DFT results

| Compound | Space group | System | Theory | Remark | Result |
|---|---|---|---|---|---|
| YMoN3 | Ama2 | neutral Mo vacancy, 30-atom cell | GGA-PBEsol | - | net spin magnetic moment per cell 2 μ_B; largest on-site spin moment 0.364 μ_B |
| MgPdF₆ | R3̄, #148 | Ca on the Mg site, 1 out of 4 | DFT-LDA | - | calculated width of the largest electronic gap close to EF 1.741 eV; calculated energy separation between the highest filled and lowest empty states 1.741 eV |
| Cd₃SSeTe | Pm, #6 | neutral Te self-interstitial, supercell size: 24 atoms | DD-RSH-CAM | - | calculated width of the largest electronic gap close to EF 1.523 eV; calculated energy separation between the highest filled and lowest empty states 1.523 eV |
| Pb₄SnS₂Se₃ | R3̄m, #166 | - | GGA-PBEsol | without LO-TO splitting | highest phonon wavenumber at q = 0 (without LO–TO splitting) 221 1/cm |
| Ni₃CuO | Pm3̄m, #221 | neutral antisite Ni on the Cu sublattice, vs. pure elements, 40 atoms/cell | MS1 | doubtful: it includes the strain energy of another functional's geometry | defect formation energy 0.1 eV |
| NH₄At | P4̄3m, #215 | (110) slab, 9.2 Å thin film | HSE | - | calculated E_gap 3.2 eV |
| Mg₂SiO₄ | Fd3̄m, #227 | Zr on the Mg site, 1 out of 8 | HSE | - | unit-cell parameter a 8.204 Å; ⟨dNN⟩ (dopant site, 6-fold coordination) 2.191 Å; volume change per atom 5.463 % |
| RhPtCu2 | R3m | (11-20) surface, 8.0 Å film | GGA-PBEsol | - | E_vac − EF 4.8 eV |